Calculated properties

optB88-vdW//rev-vdW-DF2 predicts that the reaction H2O2* → 2 OH* on Mo(110) precovered with 2.3 acac per nm² (1.75 nm² cell, acac: acetylacetonate) (remark: the same calculation in rev-vdW-DF2 missed its lab check on clean surfaces' barriers; the layer has a lower arrangement that the search missed; no saddle, as the path falls straight to the products; a reactant or product has no intact minimum) has an E_max(proposed path) − E(gas-phase reactant) of -0.96 eV.